Simulation summary

layer of B adatoms on the (111) surface of Mo, supercell area of 1.2 nm² by rev-vdW-DF2 (remark: lies above a mixture of thinner and denser layers in rev-vdW-DF2) → work function at an adsorbate density of 3.3 nm⁻² 4.57 eV, average net Bader charge on each adsorbate at 3.3 nm^-2 -0.61 e, work function at an adsorbate density of 4.2 nm⁻² 4.64 eV, average net Bader charge on each adsorbate at 4.2 nm^-2 -0.59 e, work function at an adsorbate density of 5.8 nm⁻² 4.80 eV, average net Bader charge on each adsorbate at 5.8 nm^-2 -0.59 e
InGaZnO4 [P2/m], vacancy of Ga, Ga and Zn ordered in rows, charge -2, spin 1/2, about Cs symmetry, nucleus: O with 2 Zn at 1.97 Å and 1 Ga at 2.15 Å, with the most spin by PBEsol on HSE06 geometries (remark: this charge is never the stable one; a lower, rearranged state exists; the state is in doubt) → isotropic ¹⁷O HFCC -19.7 MHz, ¹⁷O dipolar hyperfine coupling T (A∥ = a_iso + 2T) -76.6 MHz, quadrupolar coupling constant χ of oxygen-17 -6.52 MHz, Voronoi spin population of the atom 0.534 electrons
low-cristobalite SiO2(101) with 4.9 single silanol groups per square nanometre, reaction O-H* + SiMe3(NC4H8) → O-SiMe3* + pyrrolidine (first ligand exchange), 1.63 nm² supercell by r2SCAN+rVV10 (remark: this method missed its lab check on barriers; a higher saddle may lie on the way; a lower path may exist; the by-product is still bonded) → backward barrier from the adsorbed products 0.02 eV
bare Ru(0001), reaction BuCHCH2 → C6H11* + H* (by C-H scission; BuCHCH2 = 1-hexene), 1.01 nm² cell, gas at 10 Pa by transition-state theory on rev-vdW-DF2//r2SCAN+rVV10 (remark: this method missed its lab check on sticking probabilities; assumes that the H is carried off) → log10 of net reaction events per site per second at 150 °C, disregarding competing reactions 4.4, log10 of net reaction events per site per second at 250 °C, disregarding competing reactions 4.4, log10 of net reaction events per site per second at 350 °C, disregarding competing reactions 4.4, log10 of net reaction events per site per second at 450 °C, disregarding competing reactions 4.3